Calculated properties

With DFT (PBEsol), we obtain for the band of the C-C stretch of CH bonded to two C and Hf (the higher in wavenumber of 2 such; 2 modes per cell) at the reacting site before the step O-Hf(C5H5)(OH)2* + H2O → O-Hf(OH)3* + CpH (earlier: HfCp(NMe2)3 binds at O-H and loses NMe2 as HNMe2, then H2O replaces the grafted group's NMe2 with OH, releasing HNMe2 (twice)) on α-cristobalite SiO2(101) with 4.9 single silanols per nm² (1.6 nm² cell) a mean length of the bonds involved in the stretch of 1.420 Å.